Simulation summary

orthorhombic Mg2OTe [Pmmn] (temperature: 300) was studied in Boltzmann equation in the hybrid HSE06, where its average lattice thermal conductivity at room temperature from the Boltzmann transport equation (HSE06) equals 4.34 W m⁻¹ K⁻¹, its phonon thermal conductivity κ_ph in the direction where it is lowest, from the Boltzmann equation with HSE06 at room temperature equals 2.95 W m⁻¹ K⁻¹, its anisotropy factor κ_lat(max)/κ_lat(min) at room temperature from the BTE with the HSE06 hybrid functional equals 1.87, its average phonon linewidth-to-frequency ratio at room temperature from the Boltzmann transport equation with HSE06 equals 3.48 % and its proportion of lattice thermal conductivity due to interband phonon tunnelling at room temperature (Boltzmann transport, HSE06) equals 6.96 %.

Within DFT (r2SCAN), hexagonal barium tantalum selenide BaTaSe3(11-20) [P6_3/mmc] is found to have a work function Φ of 3.91 eV.

orthorhombic Ti3CN2 [Immm] was studied in DFT (r2SCAN), where its formation energy from the elements equals -1.66 eV atom⁻¹.

Within the Boltzmann equation for a metal (r2SCAN, scaled by Ziman's formula, with PBEsol's spin-orbit correction), orthorhombic Hf-Pd-Au compound HfPdAu2 [Pmmn] is found to have a phonon-limited resistivity at 77 K from the Ziman formula (r2SCAN, including any spin-orbit correction) of 4.00 μΩ·cm.

Sc5SiSe5 [Cm] was studied in r2SCAN, from the optical spectrum, where its free-carrier plasma frequency ω_p equals 2.80 eV.

Bi2GeO5 [Cmc21] (wavelength: 193, thickness: 2000, diameter: 50, bias: 3, gap: HSE06, bands: semilocal, hole mobility: 15) was studied in a device simulation on DFT inputs (remark: with an input set by hand), where its hole mobility in the photodiode equals 15.0 cm²/(V s).

Within hybrid DFT (HSE06), rutile PdF2 is found to have a largest atom-resolved magnetic moment of 1.44 Bohr magnetons, a saturation magnetization of 0.00 T and an energy advantage of parallel spin alignment over the best alternative arrangement of -75 meV per magnetic atom.

Within DD-r2SCANH with spin-orbit coupling, ZnSc2O4 [Fd-3m] is found to have a computed electronic band gap of 5.97 eV.